DFT results

We ran GGA-PBEsol on TiNb2TaC4 [Pmmm, No. 47] and found that its elastic Debye temperature is 742.0 K.
When InGa2Te2 [R3m, No. 160] is calculated with SG4, the formation energy is -0.2 eV/atom.